According to LC-ωPBE-D3(BJ)/SMD//B3LYP-D4, the wet chemical oxidation of the Ge-Si bond in SiGe (cluster model GeH(SiH$_3$)$_2$-SiH$_3$) by HO$_2$⁻ in water (1 M etchant, +3 explicit H2O, multi-step oxidation) (remark: this method missed its lab check) has a reactant-complex free energy at 25 °C, referenced to the free reactants of 28.6 kJ/mol, a Gibbs free energy change at 25 °C from the separated reactants to transition state 1 (Si-O bond-forming step) of 39.6 kJ/mol, a free energy of INT1 (bond still intact) relative to isolated reactants at 25 °C of 24.0 kJ/mol, a ΔG of IM2 relative to isolated reactants at 25 °C (bond broken, vacated site empty) of 30.8 kJ/mol, a Gibbs energy of the third transition state relative to the separated reactants (Ge-O forms and O-O breaks, 25 °C) of 82.3 kJ/mol and a G(product complex) − G(separated reactants) at 25 °C of -395.2 kJ/mol.
According to PBE0-D3(BJ)/SMD//B3LYP-D4, the aqueous cleavage of the B-O bond of B(OH)2-OSi(OH)3 (a cluster model of borosilicate glass) by HF2⁻ with NH4⁺ (with 3 extra water molecules treated explicitly, 1 mol L⁻¹ preassembled etchant, via an associative pathway) (remark: this method missed its lab check) has a reactant-complex free energy at 25 °C, referenced to the free reactants of 9.8 kJ/mol, a Gibbs free energy change at 25 °C from the separated reactants to transition state 1 (B-F bond-forming step) of 36.5 kJ/mol, a Gibbs free energy of the first intermediate (adduct) relative to the separated reactants at 25 °C of 10.9 kJ/mol, a ΔG(TS2, 2 H transfers) vs. separated reactants at 25 °C of 21.4 kJ/mol, a G(INT2, adduct) − G(separated reactants) at 25 °C of 23.1 kJ/mol and a ΔG(TS3, B–O cleavage) vs. separated reactants at 25 °C of 38.0 kJ/mol.
According to r2SCAN-D4/SMD//B3LYP-D4, the splitting of the silicon–nitrogen bond of Si(NH$_2$)$_2$-NH in the Si(NH$_2$)$_2$NH(SiH$_2$NH)$_2$ ring, a molecular model of silicon nitride, on reaction with OH⁻ in water (explicit solvation by 3 further H2O, 1 mol dm⁻³ etchant, by an associative mechanism) (remark: this method missed its lab check) has a reactant-complex free energy at 25 °C, referenced to the free reactants of 26.1 kJ/mol, a Gibbs free energy change at 25 °C from the separated reactants to transition state 1 (Si-O bond-forming step) of 57.7 kJ/mol, a Gibbs free energy of the first intermediate (adduct) relative to the separated reactants at 25 °C of 33.1 kJ/mol, a free energy of the hydrogen-transfer transition state TS2 with respect to the isolated reactants at 25 °C of 38.7 kJ/mol, a G(INT2, adduct) − G(separated reactants) at 25 °C of 12.4 kJ/mol and a Gibbs energy ΔG at 25 °C of the third intermediate (an adduct) referenced to infinitely separated reactants of 54.4 kJ/mol.
According to PBE0-D3(BJ)/SMD//B3LYP-D4, aqueous-phase scission of the gallium–nitrogen bond in Ga(OH)$_2$(H$_2$O)-NH$_2$ (a molecular model for GaN) by HBr (3 extra explicit H2O, [preassociated etchant] = 1 M, via initial coordination of the entering group to the metal) (remark: this method missed its lab check; includes the metal's uptake of water; the metal may hold too few waters) has a reactant-complex free energy at 25 °C, referenced to the free reactants of -22.3 kJ/mol, a Gibbs free energy change at 25 °C from the separated reactants to transition state 1 (Ga-Br bond-forming step) of -12.5 kJ/mol, a relative Gibbs energy ΔG of the intermediate (bond uncleaved, incoming non-water group bound to the metal, 25 °C, separated reactants as zero) of -28.4 kJ/mol, a ΔG of TS2 vs. separated reactants (Ga–N cleavage, 25 °C) of 14.1 kJ/mol and a G(product complex) − G(separated reactants) at 25 °C of -34.5 kJ/mol.
According to LC-ωPBE-D3(BJ)/SMD//B3LYP-D4, the aqueous cleavage of the Si-N bond of SiF3-NHSiH3 (a cluster model of silicon nitride) by water (helped by H3PO4) (3 further explicit waters, etchant at 1 mol/L, associative path) (remark: this method missed its lab check) has a reactant-complex free energy at 25 °C, referenced to the free reactants of 18.3 kJ/mol, a Gibbs free energy of the first intermediate (adduct) relative to the separated reactants at 25 °C of 7.2 kJ/mol, a ΔG(TS2, 2 H transfers) vs. separated reactants at 25 °C of 28.5 kJ/mol, a G(INT2, adduct) − G(separated reactants) at 25 °C of -20.5 kJ/mol, a ΔG‡ for Si-O bond formation via TS3 measured from the separated reactants at 25 °C of 0.7 kJ/mol and a Gibbs energy ΔG at 25 °C of the third intermediate (an adduct) referenced to infinitely separated reactants of -33.1 kJ/mol.
According to ωB97M-V/C-PCM//B3LYP-D4, the aqueous cleavage of the Al-Sb bond of Al(OH)2(H2O)-SbH2 (a cluster model of AlSb) by HCl (3 further explicit waters, etchant at 1 mol/L, its parts already together, a path on which the metal first binds the new group) (remark: this method missed its lab check; includes the metal's uptake of water; the metal may hold too few waters) has a reactant-complex free energy at 25 °C, referenced to the free reactants of -24.1 kJ/mol, a Gibbs free energy change at 25 °C from the separated reactants to transition state 1 (Al-Cl bond-forming step) of -21.9 kJ/mol, a ΔG of the first intermediate (bond unbroken, new non-aqua ligand on the metal) vs. separated reactants at 25 °C of -37.2 kJ/mol, a ΔG of TS2 vs. separated reactants (Al–Sb cleavage, 25 °C) of 0.0 kJ/mol, a Gibbs energy of the second intermediate relative to the separated reactants (with the bond broken and a new group other than water on the metal, 25 °C) of -12.5 kJ/mol and a free energy of the third activated complex (H transfer) relative to the sum of the individual reactant free energies at 25 °C of -13.5 kJ/mol.
According to PBE0-D3(BJ)/SMD//B3LYP-D4, the H$_3$PO$_4$-aided reaction of SiF$_3$-NH$_2$ (SiN cluster model) with liquid water to break the Si-N bond (explicit solvation by 3 further H2O, 1 mol dm⁻³ etchant, by an associative mechanism) (remark: this method missed its lab check) has a reactant-complex free energy at 25 °C, referenced to the free reactants of 29.1 kJ/mol, a Gibbs free energy of the first intermediate (adduct) relative to the separated reactants at 25 °C of 20.4 kJ/mol, a G(INT2, adduct) − G(separated reactants) at 25 °C of -38.2 kJ/mol, a ΔG(TS3, Si–N cleavage) vs. separated reactants at 25 °C of 10.2 kJ/mol and a G(product complex) − G(separated reactants) at 25 °C of -63.3 kJ/mol.
At the DLPNO-CCSD(T)/CBS//B3LYP-D4 plus ωB97M-V/SMD solvation level, Si-N bond breaking by F⁻(aq) in SiCN modeled as a Si(OH)$_3$-N(CH$_3$)$_2$ cluster (explicit solvation by 3 further H2O, 1 mol dm⁻³ etchant, by an associative mechanism) (remark: this method missed its lab check) shows a reactant-complex free energy at 25 °C, referenced to the free reactants of 20.2 kJ/mol, a Gibbs free energy change at 25 °C from the separated reactants to transition state 1 (Si-F bond-forming step) of 51.6 kJ/mol, a ΔG(separated reactants → intermediate adduct) at 25 °C of 2.1 kJ/mol, a ΔG of TS2 vs. separated reactants (Si–N cleavage, 25 °C) of 5.0 kJ/mol and a G(product complex) − G(separated reactants) at 25 °C of -16.2 kJ/mol.
According to LC-ωPBE-D3(BJ)/SMD//B3LYP-D4, the wet chemical oxidation of the Si-Si bond of Si(SiH$_3$)$_3$-SiH$_3$ (Si cluster model) with aqueous H$_2$O$_2$ (1 M etchant, +3 explicit H2O, multi-step oxidation) (remark: this method missed its lab check) has a reactant-complex free energy at 25 °C, referenced to the free reactants of 29.9 kJ/mol, a Gibbs energy change on forming the intermediate (bond not yet broken) from the isolated reactants at 25 °C of 105.8 kJ/mol, a relative Gibbs energy of TS2 at 25 °C (forming Si-O, breaking Si-Si and O-O, transferring H, separated reactants = 0) of 148.1 kJ/mol and a G(product complex) − G(separated reactants) at 25 °C of -427.6 kJ/mol.
According to r2SCAN-D4/SMD//B3LYP-D4, OH⁻-mediated Si–O bond scission in the SiO$_2$ model cluster Si(OSiH$_3$)F$_2$-OSiH$_3$ in water (explicit solvation by 3 further H2O, 1 mol dm⁻³ etchant, by an associative mechanism) (remark: this method missed its lab check) has a reactant-complex free energy at 25 °C, referenced to the free reactants of 30.0 kJ/mol, a relative Gibbs energy of TS1 (Si-O bond forming and H transfer, 25 °C, separated reactants taken as zero) of 28.7 kJ/mol, a ΔG(separated reactants → intermediate adduct) at 25 °C of -53.6 kJ/mol, a ΔG of TS2 vs. separated reactants (Si–O cleavage, 25 °C) of 3.3 kJ/mol and a G(product complex) − G(separated reactants) at 25 °C of -42.3 kJ/mol.
At the r2SCAN-D4/SMD//B3LYP-D4 level, the reaction of H$_2$F$_3$⁻(aq) with the low-k SiOCH model cluster Si(OSiH$_3$)$_2$(CH$_3$)-OSiH$_3$ that cleaves the Si–O bond (explicit solvation by 3 further H2O, 1 mol dm⁻³ etchant, by an associative mechanism) (remark: this method missed its lab check) shows a reactant-complex free energy at 25 °C, referenced to the free reactants of 31.3 kJ/mol, a Gibbs free energy change at 25 °C from the separated reactants to transition state 1 (Si-F bond-forming step) of 59.1 kJ/mol, a ΔG(separated reactants → intermediate adduct) at 25 °C of 54.3 kJ/mol and a G(product complex) − G(separated reactants) at 25 °C of 23.8 kJ/mol.
According to PBE0-D3(BJ)/SMD//B3LYP-D4, the aqueous cleavage of the Si-Si bond of SiHF2-SiH3 (a cluster model of silicon) by water (3 further explicit waters, in pure water, associative path) (remark: this method missed its lab check) has a reactant-complex free energy at 25 °C, referenced to the free reactants of 19.5 kJ/mol, a ΔG$_{TS1}$ vs. isolated reactants (Si–O bond making plus 2 H transfers, T = 25 °C) of 42.1 kJ/mol, a ΔG(separated reactants → intermediate adduct) at 25 °C of 21.5 kJ/mol, a free energy of the second transition state (Si–Si bond breaking, 3 hydrogen transfers) with respect to the isolated reactants at 25 °C of 80.4 kJ/mol and a G(product complex) − G(separated reactants) at 25 °C of -91.7 kJ/mol.
At the LC-ωPBE-D3(BJ)/SMD//B3LYP-D4 level, Si-O bond breaking by H2O, with assistance from NH$_3$, in the water-solvated SiF$_3$-OSiH$_3$ cluster model of SiO$_2$ (explicit solvation by 3 further H2O, 1 mol dm⁻³ etchant, by an associative mechanism) (remark: this method missed its lab check) shows a reactant-complex free energy at 25 °C, referenced to the free reactants of 32.4 kJ/mol, a Gibbs free energy of the first intermediate (adduct) relative to the separated reactants at 25 °C of 5.6 kJ/mol, a G(INT2, adduct) − G(separated reactants) at 25 °C of -40.1 kJ/mol, a ΔG‡ for Si-O bond formation via TS3 measured from the separated reactants at 25 °C of -8.5 kJ/mol, a Gibbs energy ΔG at 25 °C of the third intermediate (an adduct) referenced to infinitely separated reactants of -16.3 kJ/mol and a Gibbs free energy change at 25 °C from the separated reactants to transition state 4 (in which 3 H transfers occur) of 13.1 kJ/mol.
At the ωB97M-V/C-PCM//B3LYP-D4 level, the aqueous cleavage of the B-O bond of B(OH)2-OSi(OH)3 (a cluster model of borosilicate glass) by water (helped by HF) (3 further explicit waters, etchant at 1 mol/L, associative path) (remark: this method missed its lab check) shows a reactant-complex free energy at 25 °C, referenced to the free reactants of 17.9 kJ/mol, a Gibbs free energy change at 25 °C from the separated reactants to transition state 1 (B-O bond-forming step) of 58.7 kJ/mol, a ΔG(separated reactants → intermediate adduct) at 25 °C of 55.7 kJ/mol, a free energy at 25 °C of the transition state TS2 for B–O cleavage with 3-fold H transfer relative to the reactants at infinite separation of 65.2 kJ/mol and a G(product complex) − G(separated reactants) at 25 °C of 29.9 kJ/mol.
At the ωB97M-V/SMD//B3LYP-D4 level, the aqueous cleavage of the Si-N bond of SiH2(NH2)-NHSiH3 (a cluster model of hydrogen-rich nitride or polysilazane) by water (3 further explicit waters, in pure water, associative path) (remark: this method missed its lab check) shows a reactant-complex free energy at 25 °C, referenced to the free reactants of 15.5 kJ/mol, a Gibbs free energy change at 25 °C from the separated reactants to transition state 1 (Si-O bond-forming step) of 82.6 kJ/mol, a Gibbs free energy of the first intermediate (adduct) relative to the separated reactants at 25 °C of -12.5 kJ/mol, a free energy of the hydrogen-transfer transition state TS2 with respect to the isolated reactants at 25 °C of 29.0 kJ/mol, a G(INT2, adduct) − G(separated reactants) at 25 °C of 23.9 kJ/mol and a Gibbs energy ΔG at 25 °C of the third intermediate (an adduct) referenced to infinitely separated reactants of 1.1 kJ/mol.
At the PBE0-D3(BJ)/SMD//B3LYP-D4 level, the aqueous cleavage of the Si-Sb bond of SiH2(OH)-SbH2 (a cluster model of antimony-doped silicon) by OH⁻ (explicit solvation by 3 further H2O, 1 mol dm⁻³ etchant, by an associative mechanism) (remark: this method missed its lab check) shows a reactant-complex free energy at 25 °C, referenced to the free reactants of -13.3 kJ/mol, a Gibbs free energy change at 25 °C from the separated reactants to transition state 1 (Si-O bond-forming step) of 44.4 kJ/mol, a Gibbs free energy of the first intermediate (adduct) relative to the separated reactants at 25 °C of 6.3 kJ/mol, a ΔG of the second intermediate vs. separated reactants (bond broken, new group bound to the center, 25 °C) of -45.6 kJ/mol, a free energy of the third activated complex (H transfer) relative to the sum of the individual reactant free energies at 25 °C of -17.2 kJ/mol and a G(product complex) − G(separated reactants) at 25 °C of -65.7 kJ/mol.